* Ba2Au4ZnGaIn2 in #21: vdW-DF3-opt1 (remark: doubtful: it includes the strain energy of another functional's geometry) ΔH_mix relative to BaAu2ZnIn (I-4m2) and BaAu2GaIn (I-4m2) 2.243 meV/atom